According to hybrid DFT (HSE06), La6C2SnSb (space group Fm-3m) has a lowest optical-branch frequency at the BZ center (negative for an imaginary mode) of 35.47 cm-1. According to PET-OMAD-S (machine-learned potential), In6PdCa (space group P4/mmm, #123) has a lowest optical-branch frequency at the BZ center (negative for an imaginary mode) of 33.90 cm-1. At the HSE06+D3(BJ) level, C8H6O2 (space group P21/c) shows a lowest optical-branch frequency at the BZ center (negative for an imaginary mode) of 40.89 cm-1. At the PET-OMAD-S (machine-learned potential) level, LiYBaTe3 (space group Cmcm, #63) shows a lowest optical-branch frequency at the BZ center (negative for an imaginary mode) of 34.85 cm-1. At the MACE-MPA-0 (machine-learned potential) level, CoPtBa2Sb2 (space group P-6m2, #187) shows a lowest optical-branch frequency at the BZ center (negative for an imaginary mode) of 34.80 cm-1. According to rVV10, CClN (space group I4mm) has a lowest optical-branch frequency at the BZ center (negative for an imaginary mode) of 130.0 cm-1. According to hybrid DFT (HSE06), Bi2ZrSb (space group Cmc2_1, #36) has a lowest optical-branch frequency at the BZ center (negative for an imaginary mode) of 43.97 cm-1. According to r²SCAN+D3(BJ), C2H3P (space group Cmc2_1, #36) (at 4.5 gigapascals) has a lowest optical-branch frequency at the BZ center (negative for an imaginary mode) of 111.8 cm-1. At the PET-MAD-S 1.6 (machine-learned potential) level, Ge6Si3C (space group R3m) shows a lowest optical-branch frequency at the BZ center (negative for an imaginary mode) of 54.68 cm-1. At the PET-OMAD-S (machine-learned potential) level, HgBe3S4 (space group P-43m, #215) shows a lowest optical-branch frequency at the BZ center (negative for an imaginary mode) of 87.28 cm-1. At the PET-OMAD-S (machine-learned potential) level, CuNiAsO (space group P4/nmm, #129) shows a lowest optical-branch frequency at the BZ center (negative for an imaginary mode) of 22.65 cm-1. According to DFT (PBEsol), Ir10NbTa (space group C2/m, #12) has a lowest optical-branch frequency at the BZ center (negative for an imaginary mode) of 102.0 cm-1. At the PET-OMat-S (machine-learned potential) level, Zr6ZnSb2 (space group P-62m) shows a lowest optical-branch frequency at the BZ center (negative for an imaginary mode) of 92.24 cm-1. At the DFT (r2SCAN) level, Sn2CuNiPd4 (space group Pmmm, #47) ([010]–[001] shear strain: +3%) shows a lowest optical-branch frequency at the BZ center (negative for an imaginary mode) of 82.78 cm-1. At the MACE-MPA-0 (machine-learned potential) level, Na2CsAs (space group R3m, #160) shows a lowest optical-branch frequency at the BZ center (negative for an imaginary mode) of 37.96 cm-1. At the hybrid DFT (HSE06) level, PbNi6Ti (space group P4/mmm, #123) shows a lowest optical-branch frequency at the BZ center (negative for an imaginary mode) of 96.79 cm-1. According to PET-OMat-S (machine-learned potential), NbTaCoSb3 (space group I2_12_12_1, #24) has a lowest optical-branch frequency at the BZ center (negative for an imaginary mode) of 61.54 cm-1. At the SevenNet-l3i5 (machine-learned potential) level, Al2Cr3TaC2 (space group P3m1, #156) shows a lowest optical-branch frequency at the BZ center (negative for an imaginary mode) of 59.13 cm-1. According to PET-OMat-S (machine-learned potential), Sn2Fe2Y (space group I4/mmm, #139) has a lowest optical-branch frequency at the BZ center (negative for an imaginary mode) of -41.64 cm-1. According to DFT (r2SCAN), HgSr2PAs (space group Cmc2_1, #36) has a lowest optical-branch frequency at the BZ center (negative for an imaginary mode) of 47.80 cm-1. According to MACE-MPA-0 (machine-learned potential), Sn2Ni4Ir2C (space group P4/mmm, #123) has a lowest optical-branch frequency at the BZ center (negative for an imaginary mode) of 10.17 cm-1. According to r²SCAN+D3(BJ)-ATM, K3AsS4 (potassium tetrathioarsenate) (space group I-43m, #217) has a lowest optical-branch frequency at the BZ center (negative for an imaginary mode) of 70.56 cm-1, an average electronic part of the relative permittivity of 3.634, a directionally averaged long-wavelength refractive index of 1.906 and an optical anisotropy Δn (ne − no) of 0.000. At the DFT (PBEsol) level, KCuC2N2 (space group R-3m) shows a lowest optical-branch frequency at the BZ center (negative for an imaginary mode) of 53.97 cm-1, an average electronic part of the relative permittivity of 2.413, a directionally averaged long-wavelength refractive index of 1.553 and an optical anisotropy Δn (ne − no) of 0.248. In the lab, KCuC2N2 (P21/c) shows a refractive index of 1.589 (at 589 nm, least principal value). At the HSE06+D3(BJ) level, C30H10F6N2O4S2 (space group P2_1/c, #14) shows a lowest optical-branch frequency at the BZ center (negative for an imaginary mode) of 25.09 cm-1. According to HSE06+D3(BJ), C18H12ClN3O3 (space group P-1, #2) (at 8 gigapascals) has a lowest optical-branch frequency at the BZ center (negative for an imaginary mode) of 37.96 cm-1. At the PET-MAD-S 1.6 (machine-learned potential) level, AlAuHf2 (space group I4/mmm, #139) shows a lowest optical-branch frequency at the BZ center (negative for an imaginary mode) of 88.95 cm-1. At the DFT (r2SCAN) level, ZnLiCsTe2 (space group I-4m2, #119) shows a lowest optical-branch frequency at the BZ center (negative for an imaginary mode) of 53.48 cm-1. According to CHGNet 0.3.0+D3(BJ) (machine-learned potential), MgTa2O6 (magnesium ditantalate) (space group C2/m, #12) has a lowest optical-branch frequency at the BZ center (negative for an imaginary mode) of -137.3 cm-1. According to DFT (r2SCAN), RuVLiSi (space group F-43m, #216) has a lowest optical-branch frequency at the BZ center (negative for an imaginary mode) of 243.2 cm-1. At the r²SCAN+D3(BJ) level, C3H9ISn (space group P2_1/m, #11) (at 3 gigapascals) shows a lowest optical-branch frequency at the BZ center (negative for an imaginary mode) of -162.3 cm-1. At the PET-OMat-S (machine-learned potential) level, Cd2Mg2S2SeTe (space group Amm2, #38) shows a lowest optical-branch frequency at the BZ center (negative for an imaginary mode) of 37.31 cm-1. According to PET-OMat-S (machine-learned potential), MnIn4CuSe8 (space group R3m, #160) has a lowest optical-branch frequency at the BZ center (negative for an imaginary mode) of 37.44 cm-1.